{"formula": "KRbCu₂C₄", "sg": "P4/mmm, no. 123", "case": "(2,2) superlattice", "xc": "GGA-PBEsol", "formation energy from the elements [eV atom⁻¹]": 0.4}